First-principles data

OsAl (Pm-3m, No. 221), lanthanum diffusing by the vacancy mechanism, on the Al sublattice, in a pair with one Al vacancy by RPBE on r²SCAN geometries (remark: the same calculation in r2SCAN missed its lab check; an upper bound) -> activation energy of diffusion at a fixed vacancy concentration 3.15 eV